DFT results

Within derived from our DFT code (r²SCAN) and from harmonic phonons (PBEsol), Li3UO4 (I4/mmm) is found to have a harmonic volumetric specific heat at 298 K calculated with PBEsol of 3.23 MJ/(m³·K).
BaSmNi2O5 (#123) was studied in derived from VASP (r²SCAN) and from harmonic phonons (PBEsol), where its harmonic volumetric specific heat at 298 K calculated with PBEsol equals 2.77 MJ/(m³·K).